DFT results

Within PBE0-D3(BJ), gaseous Al(C2H5)2(MeCp) is found to have a permanent electric dipole moment of 1.14 D, an orbital energy of the HOMO, ε_HOMO of -5.85 eV, a theoretical HOMO-LUMO gap of 5.56 eV, a zero-point energy of 632.8 kJ/mol and a standard molar entropy at 298 K of 491 J/(mol K).
Within r2SCAN on HSE06 geometries, nitrogen at the oxygen position next to boron at the silicon position (NO–BSi) in α-quartz SiO2 (charge +1, spin 1/2, about C1 symmetry, nucleus: O with 1 N at 1.33 Å and 1 Si at 1.75 Å, 1.33 Å from the atom with the most spin) is found to have a ¹⁷O NQCC of -12.9 MHz and a ∫(ρ↑ − ρ↓) dV over the atom's Voronoi cell of 0.258 electrons.